First-principles data

Formula & Symmetry & Theory & Density of states within about 0.4 eV of the Fermi level [states/eV per atom] \\
\hline
Ti-Mn-Tl-Sn compound Ti6Mn3TlSn2 & Cmmm & vdW-DF3-opt2 & 0.824 \\